Calculated properties

crystal & symmetry & system & method & remark & result \\
\hline
Ba$_{2}$SrTeO$_{6}$ & R$\bar{3}$ & Na$_{Ba}$, 1 in 8 & r²SCAN & - & substitution energy 5.25 eV \\
copper oxide Cu$_{2}$O & Pn$\bar{3}$m & Cr$_{Cu}$, 1 in 16 & r²SCAN & - & computed energy gap between occupied and unoccupied states 0.143 eV \\
indium sulfide In$_{2}$S$_{3}$ & - & two-dimensional (2D) nanosheet & r²SCAN & - & lattice constant a 3.943 Å; unit-cell parameter b 6.418 Å; distance between the outermost atomic planes 7.109 Å \\
ordered Mg$_{0.5}$Zn$_{0.5}$Hf$_{0.5}$Zr$_{0.5}$ & P4mm & - & HISS+SOC & - & mean density of states in a window of roughly ±0.2 eV centred on E$_{F}$ 0.672 states/eV per atom; average v$_{F}$ 3.772 10⁵ m/s \\
iron aluminum silicide Fe$_{2}$Al$_{3}$Si & Fd$\bar{3}$m & Ni$_{Si}$, 1 in 4 & PET-OMat-S (machine-learned potential) & - & substitution energy 0.82 eV \\
Cd6SSe5 & Cmmm & neutral H interstitial, 24-atom cell & r²SCAN & - & maximum change in position of a host atom 0.381 Å \\
PH$_{4}$I & P4/nmm & two-dimensional (2D) nanosheet, 1 layer & r²SCAN+D4 & - & VBM depth below vacuum 6.38 eV \\
Sc4FeBi & C2/c & (001) surface, 5.2 Å film & GGA-PBEsol & - & electron work function 3.16 eV \\
(010) intermetallic Ti$_{4}$Mo surface & P2$_{1}$/m & 4.4 Å film & rev-vdW-DF2 & - & mean density of states in a window of roughly ±0.2 eV centred on E$_{F}$ 1.325 states/eV per atom \\
intermetallic V$_{3}$RhAu & I4mm & Ag$_{Rh}$, 1 in 5 & optB86b-vdW & doubtful: it includes the strain energy of another functional's geometry & substitution energy 1.16 eV \\
scandium titanium nitride Sc$_{4}$TiN$_{5}$ & I4/mmm & neutral V$_{Ti}$, 50-atom cell, from the pure elements & SCAN+rVV10 & doubtful: it includes the strain energy of another functional's geometry & E$_{f}$ 4.52 eV \\
ordered CdS$_{0.75}$Te$_{0.25}$ & Cm & - & r²SCAN+rVV10 & doubtful & hole conductivity effective mass (directional harmonic mean) 0.341 m_e \\